tetragonal Ni3PtCoFe3 [P4mm], point defect Cu_{Ni} (next to 4 Fe, 4 Ni and 4 Pt), 1 out of 12 by DFT-r2SCAN -> DOS near EF (about ±0.4 eV) 0.687 states/eV per atom, DOS spin polarization near EF -56.22 %, net spin magnetization integrated over the cell 50.55 μB, maximum site-projected spin moment 3.064 μB